We ran r²SCAN shifted to the HSE06 gap on orthorhombic bismuth trifluoride and found that its optical absorption edge at 1 μm⁻¹ (direct transitions only) is 6.93 eV, its calculated absorption threshold measured from the band-gap energy is 0.15 eV, its optical absorption edge at 10 μm⁻¹ (direct transitions only) is 6.95 eV, its α_direct at λ = 589 nm is 0.00 per μm and its ideal solar cell efficiency for a 0.5 μm thick absorber with direct absorption only is 0.0 %. We ran r²SCAN shifted to the HSE06 gap on alpha-lead fluoride and found that its optical absorption edge at 1 μm⁻¹ (direct transitions only) is 5.90 eV, its calculated absorption threshold measured from the band-gap energy is 0.33 eV, its optical absorption edge at 10 μm⁻¹ (direct transitions only) is 5.99 eV, its α_direct at λ = 589 nm is 0.00 per μm and its ideal solar cell efficiency for a 0.5 μm thick absorber with direct absorption only is 0.0 %.